DFT results

Formula	System	Functional	Remark	Result
amorphous In-Ga oxide (In:Ga = 3:1)	In atom (bonded to 5 O at 2.05 to 2.24 Å), defect-free, quenched sample 7	r2SCAN	such values missed their lab check, which had only other elements; a learned potential made the glass	quadrupole coupling C_Q of ¹¹⁵In -267 MHz; field-gradient asymmetry η 0.58
amorphous In-Ga oxide (In:Ga = 1:1)	In atom (bonded to 5 O at 2.06 to 2.35 Å), defect-free, quenched sample 5	HSE06 on r2SCAN geometries	such values missed their lab check, which had only other elements; a learned potential made the glass	quadrupole coupling C_Q of ¹¹⁵In 148 MHz
a-In–Ga–Zn–O with cation ratio In:Ga:Zn = 10:1:1	In atom (bonded to 6 O at 2.04 to 2.35 Å), defect-free, quenched sample 6	HSE06 on r2SCAN geometries	such values missed their lab check, which had only other elements; a learned potential made the glass; the sign means little, as η is near 1	quadrupole coupling C_Q of ¹¹⁵In 283 MHz
amorphous In-Ga oxide (In:Ga = 2:1)	In atom (bonded to 6 O; 3.32 Å from the defect) at interstitial H (charge -1; as H on metal; nearest metals Ga at 1.8 Å, In at 1.9 Å, Ga at 2.5 Å, Ga at 2.9 Å and Ga at 3.1 Å)	r2SCAN	such values missed their lab check, which had only other elements; a learned potential made the glass; usually not the lowest form at this charge	quadrupole coupling C_Q of ¹¹⁵In -274 MHz; field-gradient asymmetry η 0.49